With PET-OMAD-S (machine-learned potential), we obtain for Zr on the Y site (Zr_Y) in yttrium boride YB4 (P4/mbm) (1 in 8) a substitution energy of 0.96 eV.
With PET-OMat-S (machine-learned potential), we obtain for Br on the S site (Br_S) in ordered Sc2AsSe0.5S0.5 (P2/m) (1 in 4) a substitution energy of 1.54 eV.